Simulation summary

r²SCAN predicts that a (100) film of Cr5Mn (about 13 Å thick ({100} on the underlying cubic axes), with Fe for the outermost Cr) (remark: doubtful) has a computed bandgap energy of 0.00 eV.

rVV10 predicts that an atomically thin sheet of Cu2SnCl6 [R-3, no. 148] (2 layers thick) has a computed bandgap energy of 0.34 eV.